{"formula": "Y₅PtIn₄", "sg": "P4/mmm, no. 123", "xc": "r2SCAN meta-GGA", "avg. Bader charge (Y) [e]": 1.47, "avg. Bader charge (Pt) [e]": -2.00, "avg. Bader charge (In) [e]": -1.34}